formula & symmetry & functional & computed band gap [eV] \\
\hline
Sr2MnRuO6 & I4/m & hybrid DFT (HSE06) & 0.7 \\